Crystal & Symmetry & System & Method & Remark & Highest zone-center phonon [cm-1] \\
\hline
ZrAgGe2 & P4/nmm & - & HSE & without LO-TO splitting & 224 \\
In7As2Sb5 & No. 160 & under uniaxial strain of -0.75% in the [11-20] direction & GGA-PBEsol & without LO-TO splitting & 204 \\
SiH3I & No. 31 & - & PET-MAD-S 1.6+D3(BJ) (machine-learned potential) & without LO-TO splitting & 2306 \\
Sc2CuO & No. 160 & - & r²SCAN & without LO-TO splitting & 361 \\